rhombohedral Sb₄Te₂S (R3̄m, rhombohedral); vdW-DF3-opt2; formation energy per atom: -0.12 eV/atom
orthorhombic LiCaAs (Pnma, orthorhombic); DFT-r2SCAN; formation energy per atom: -1.24 eV/atom
rhombohedral GaTa₃N₆ (R3̄, rhombohedral); DFT-r2SCAN; formation energy per atom: -1.03 eV/atom
monoclinic CuCoO₂ (C2/m, monoclinic); r2SCAN+U; formation energy per atom: -1.01 eV/atom
Y2Mg3P4 (P2/m); r2SCAN+rVV10; formation energy per atom: -1.23 eV/atom
monoclinic GeTaSe₄ (P2/c, monoclinic); r2SCAN+rVV10; formation energy per atom: -0.59 eV/atom
monoclinic GeRu₂O₇ (C2/c, monoclinic); r2SCAN+U; formation energy per atom: -1.15 eV/atom
Pb3(AsO4)2 (C2/c); r2SCANh; formation energy per atom: -1.44 eV/atom [measured: Pb3(AsO4)2 (phase not stated): formation enthalpy -1780.2 kJ/mol (single crystal, 298.15 K)]
hexagonal Ti₂Co₃Si (P6₃/mmc, hexagonal); DFT-r2SCAN; formation energy per atom: -0.50 eV/atom
trigonal BaAg₃P (P3m1, trigonal); DFT-r2SCAN; formation energy per atom: -0.50 eV/atom
rhombohedral GaTi₃N₄ (R3̄m, rhombohedral); DFT-r2SCAN; formation energy per atom: -1.45 eV/atom
tetragonal Mg₅Be₇As₈ (P4̄2m, tetragonal); r2SCAN+rVV10; formation energy per atom: -0.39 eV/atom
tetragonal MgNiFeSnSe₄ (P4̄m2, tetragonal); r2SCAN+rVV10; formation energy per atom: -0.61 eV/atom
FeRhO3 (P63/mmc); r2SCAN+U; formation energy per atom: -1.30 eV/atom
Cu4TeSe5 (Pmmn); DFT-r2SCAN; formation energy per atom: -0.07 eV/atom
trigonal Co₂Ga₃ (P3̄m1, trigonal); DFT-r2SCAN; formation energy per atom: -0.16 eV/atom
tetragonal Ni₉Ge (P4/mmm, tetragonal); DFT-r2SCAN; formation energy per atom: -0.08 eV/atom
NiHfO3 (R3c); r2SCAN+U; formation energy per atom: -2.77 eV/atom
monoclinic MgNiGe₃As₄ (C2/m, monoclinic); r2SCAN+rVV10; formation energy per atom: -0.17 eV/atom
monoclinic La₂Ni₂Se₅ (P2₁/c, monoclinic); r2SCAN+rVV10; formation energy per atom: -1.41 eV/atom
orthorhombic K₂Na₃B₃ (Cmce, orthorhombic); DFT-r2SCAN; formation energy per atom: 0.01 eV/atom
Rb3Y(AsO4)2 (P-3m1); DFT-r2SCAN; formation energy per atom: -2.21 eV/atom
rhombohedral LiBe₃ZnAs₃ (R3m, rhombohedral), spin polarisation off; DFT-r2SCAN; formation energy per atom: -0.26 eV/atom
rhombohedral Ta₂Mo₂C₃ (R3̄m, rhombohedral); DFT-r2SCAN; formation energy per atom: -0.45 eV/atom